1. kusachiite (copper bismuth oxide): DFT-r2SCAN shear modulus 28 GPa, Young's modulus 73 GPa
2. Cu3PSe4 in P-43m: DFT-r2SCAN shear modulus 26 GPa, Young's modulus 71 GPa
3. Bi8CoV7O32 in P1: DFT-r2SCAN shear modulus 37 GPa, Young's modulus 97 GPa
4. ZnC4N2H14Br4 in P21/c: r2SCAN+D4 shear modulus 9 GPa, Young's modulus 23 GPa
5. V2W4Mo3 in P-3m1: DFT-r2SCAN shear modulus 122 GPa, Young's modulus 320 GPa
6. SrPd5Sb3 in Cmcm: DFT-r2SCAN shear modulus 23 GPa, Young's modulus 65 GPa
7. Ca2Ta2O7 in Fd-3m: DFT-r2SCAN shear modulus 108 GPa, Young's modulus 266 GPa
8. Ruddlesden-Popper Ca₄Ti₃O₁₀: r2SCAN+U shear modulus 90 GPa, Young's modulus 228 GPa
9. La11V12O36 in P1: r2SCAN+U shear modulus 84 GPa, Young's modulus 218 GPa
10. Ruddlesden-Popper barium orthostannate: DFT-r2SCAN shear modulus 56 GPa, Young's modulus 143 GPa
11. BaMg₂GaSi in #107: DFT-r2SCAN shear modulus 38 GPa, Young's modulus 90 GPa
12. Li₄Zr₃S₈ in #213: DFT-r2SCAN shear modulus 29 GPa, Young's modulus 71 GPa
13. Sr₃Ga₃N₅ in #2: DFT-r2SCAN shear modulus 49 GPa, Young's modulus 127 GPa
14. CaPd₅Ge₂ in #139: DFT-r2SCAN shear modulus 39 GPa, Young's modulus 104 GPa
15. Y₃CuGe₃ in #44: DFT-r2SCAN shear modulus 56 GPa, Young's modulus 137 GPa
16. 1T-cobalt ditelluride: r2SCAN+rVV10 shear modulus 25 GPa, Young's modulus 65 GPa